First-principles data

δ′-SrSiO3, Ga_Si defect (site 1 of 2), 1 in 8
functional: DSH
remark: doubtful
computed widest gap near the Fermi level: 5.125 eV